Calculated properties

According to PBE+D3(BJ), AlGaAs2 (space group Cm) has a calculated minimum direct energy gap of 1.094 eV.